HfSiO4 (I41/amd), La on Hf's site next to Ti on Hf's site, charge -1, atom: O with 1 Si at 1.62 Å, 1 Ti at 2.03 Å and 1 La at 2.34 Å, 2.0 Å from the defect | HSE06 ΔSCF on r2SCAN geometries (remark: such values missed their lab check) | O 1s core-level binding energy shift from the defect-free crystal: -0.67 eV
zincblende Si0.5Ge0.5, Fe_Si, an ordered alloy, charge 0, spin 2, about C3v symmetry, nucleus: Si with 4 Ge at 2.40 to 2.42 Å, 3.92 Å from the atom with the most spin, mean of 3 alike | PBEsol on HSE06 geometries (remark: not a gapped ground state in this method) | net unpaired spin inside the atomic Voronoi polyhedron: 0.018 electrons
single Co adatom on Mo(110) with 0.25 ML Ge substituted into the top layer | r2SCAN+rVV10 (remark: this method missed its lab check on metal adatoms; the added element's arrangement is assumed) | atomic adsorption energy with respect to the isolated atom (negative means binding): -3.783 eV
the reaction CH2CO* → CH2* + CO* on Si-terminated MnP-type RhSi(011) (axes b < a < c) precovered with 15.2 Si per nm², 1.58 nm² cell | r2SCAN+rVV10//rev-vdW-DF2 (remark: the same calculation in rev-vdW-DF2 missed its lab check on clean surfaces' barriers) | barrier height from the adsorbed reactant to the transition state: 1.94 eV | apparent activation energy relative to the gas-phase reactant: -0.21 eV
Si(001)–SiO2 interface model 3, Si atom (bonded to 1 S at 2.15 Å and 3 Si at 2.30 to 2.36 Å; bonded to the added S; 0.9 Å into the Si from the interface) at a Si dangling bond (backed by three Si, a centre of the Pb family) with added SH (charge 0; 0.3 Å into the amorphous SiO2 from the interface) in a stack | HSE06 ΔSCF (remark: atoms' shifts narrowly missed their lab check; one small model of the interface; the frozen core made Si's shifts 12% too large in test molecules) | Si 2p core-level shift relative to the same atom in the defect-free structure: 0.33 eV
the reaction Si3H8* → SiH3SiHSiH3* + H* on Si-terminated NbSi2(10-12) precovered with 13.7 Si per nm², 1.53 nm² cell | rev-vdW-DF2 (remark: this method missed its lab check on clean surfaces' barriers; the layer has a lower arrangement that the search missed) | barrier height from the adsorbed reactant to the transition state: 0.58 eV | reverse barrier referenced to the products adsorbed separately: 1.53 eV | apparent activation energy relative to the gas-phase reactant: -0.02 eV
gaseous AsMe2(NHtBu), name: (tert-butylamino)dimethylarsine | binary-encounter-Bethe (BEB) theory on Hartree-Fock orbitals with an ωB97M-V threshold (remark: not checked against measurements) | kiz (Maxwellian, Te = 2 eV): 7.1e-16 m³/s | kiz (Maxwellian, Te = 3 eV): 5e-15 m³/s | kiz (Maxwellian, Te = 5 eV): 3.1e-14 m³/s | kiz (Maxwellian, Te = 10 eV): 1.6e-13 m³/s
short-circuited Mo(110)/Pca2_1-HfO2(001)/Mo(110) heterostructure, 8 cation planes thick, bcc Mo strained to fit the film, abrupt single-domain model, polarization counted from cubic fluorite, with 1/2 O added and 1/2 H added for each outermost cation at its top interface, polarized toward the top interface | LDA on r2SCAN+rVV10 geometries (remark: the same calculation in HSE06 missed its lab check) | Schottky barrier for electrons ΦBn (P away from the contact): 1.51 eV | electron Schottky barrier height with polarization pointing toward the interface: 1.42 eV | Schottky barrier for holes ΦBp (P away from the contact): 2.78 eV | hole Schottky barrier height with polarization pointing toward the interface: 2.87 eV
β-Si3N4(0001) with 6.0 NH2 and 6.0 NH per nm², band of the Si-N stretch of NH2 bonded to Hf and Si (the lower in wavenumber of 2 such; one mode per cell) at the reacting site after the step N-H* + HfBr4 → N-HfBr3* + HBr, 1.5 nm² cell | rev-vdW-DF2 (remark: the product may have lower forms) | average length of the bonds undergoing the stretching vibration: 1.803 Å
a-GaZnO (Ga:Zn = 1:1), O atom (neighbours Ga at 1.88 Å (which has 4 O), Zn at 1.95 Å (4 O), Zn at 2.08 Å (4 O), Zn at 2.14 Å (4 O); 2.4 Å from the defect) at interstitial H (charge -1; as H on metal; nearest metals Zn at 1.6 Å, Zn at 1.8 Å, Ga at 3.1 Å, Ga at 3.1 Å and Zn at 3.3 Å) | HSE06 ΔSCF on r2SCAN geometries (remark: not checked against measurements; a learned potential made the glass; usually not the lowest form at this charge; without the cell's charged background, about 0.2 eV higher per unit of positive charge) | O 1s core-level binding energy shift relative to the O average in the defect-free film: -0.47 eV
a-InGaO (In:Ga = 1:2), O atom (bonded to 2 In and 1 Ga; 3.36 Å from the defect) at an O vacancy (charge +2; the missing O was bonded to 2 Ga; nearest metals Ga at 2.2 Å, Ga at 2.7 Å, Ga at 2.9 Å, In at 3.4 Å and In at 3.5 Å) | LAK on r2SCAN geometries (remark: such values missed their lab check; a learned potential made the glass) | ¹⁷O quadrupole coupling C_Q (eQV_zz/h): 4.94 MHz
a-InGaO (In:Ga = 1:5), O atom (neighbours Ga at 1.82 Å (which has 4 O), In at 2.12 Å (6 O), In at 2.20 Å (6 O)), pristine, quenched model 7, 1 eV broadening, energies calibrated against the measured ZnO peak | r2SCAN with half a core hole (remark: such values missed their lab check; a learned potential made the glass) | O K-edge absorption onset at a cross section of 0.25 Mb: 531.84 eV | O K-edge XAS centroid (528–548 eV): 538.88 eV | position of the 1st of 4 absorption peaks at the O K edge: 534.0 eV | position of the 2nd of 4 oxygen K-edge absorption peaks: 536.4 eV | energy of the 3rd of 4 peaks in the O K-edge XAS spectrum: 539.1 eV | O K-edge NEXAFS peak position (4th of 4): 544.3 eV
gas-phase oxidative addition of CH3OH at Rh(hfac)(CO)2 to form RhH(CH3O)(hfac)(CO)2, hfac: hexafluoroacetylacetonate | PW6B95-D3(BJ)//ωB97X-D3(BJ) (remark: the same calculation in ωB97M-V missed its lab check on transition metals' reaction enthalpies; a species has a lower, rearranged form) | molar reaction enthalpy ΔrH at T = 298 K: 111.1 kJ mol⁻¹
Re interstitial in a-Ta50N32O18, optimized from starting points in the largest free-volume pockets, avg. over sites | RPBE on r2SCAN geometries (remark: the same calculation in r2SCAN missed its lab check; a learned potential made the glass; the glass settled further at some sites; single hops understate the barrier to diffusion) | activation energy of the lowest-barrier elementary jump: 1.40 eV | solution energy at the saddle point of the lowest-barrier hop, relative to bulk Re: 3.28 eV
AP-stacked bilayer PtS2 along the sliding path from AbC AcB to AbC BaC, layers pressed together at 1 GPa, registry given from bottom to top, anions as capital letters | optB86b-vdW (remark: not checked against measurements; this method probably binds layers somewhat too strongly) | interlayer sliding barrier: 33.91 meV per unit cell | interlayer sliding barrier per unit area: 3.118 meV Å⁻²
single Mo adatom on Cu(111) with 0.25 ML Mn substituted into the top layer | RPBE (remark: not checked against measurements; functionals disagree on its spin; the added element's arrangement is assumed) | lowest-barrier direction's hop activation energy: 0.576 eV | adatom–substrate atom exchange barrier: 1.075 eV